First-principles data

a search for hops corrected in HSE06 (with a learned potential, which alone relaxed some or all structures) run on Sr2Ga3Al [P-6m2, hexagonal], ion: Ga, by: vacancy, directions: 1 finished: Em(V_Ga) along the lowest-barrier path (HSE06) = 0.86 eV